DFT results

r2SCAN+rVV10 run on the 180° domain wall on (31-40) in wurtzite GaN, an IDB* with a kink every 3½ cells, whose step moves those kinks finished: mean bond length of Ga (inside a domain) = 1.944 Å, mean bond length of Ga (at the wall) = 1.938 Å, mean bond length of Ga (at the moving wall's transition state) = 1.935 Å